NiAs/N-terminated diamond(100) stack by r2SCAN meta-GGA -> energy per unit interface area 3.60 J/m²